Calculated properties

| Formula | Space group | Case | Functional | Mean LTC at 300 K and 50 nm grain size from BTE calculations with the HSE06 hybrid functional after changing one element's atomic mass [W m⁻¹ K⁻¹] |
|---|---|---|---|---|
| N3TaZn2 | Cmc2_1, no. 36 | temperature: 300, grain: 50, mass of: N, mass: 100.0 | Boltzmann equation in the hybrid HSE06, with N's mass set to 100 | 7.57 |